| Crystal | Case | Theory | Remark | Energy of the conduction valley at 0.25 of the way from K to H relative to the band edge (undoped host) [eV] | Change on doping in the energy of the conduction valley at 0.25 of the way from K to H relative to the band edge [eV] | Depth of the valence valley at K below the valence band edge (undoped host) [eV] | Change on doping in the depth of the valence valley at K below the valence band edge [eV] |
|---|---|---|---|---|---|---|---|
| 2H-WSe2 (P63/mmc) with P on 2.08% of the Se sites (6.7×10²⁰ cm⁻³) | bulk layered crystal, periodic array of neutral dopants, at the undoped r2SCAN+rVV10 lattice, no spin-orbit coupling | HSE06 on r2SCAN+rVV10 geometries | not checked against measurements | 0.256 | -0.031 | 0.190 | 0.100 |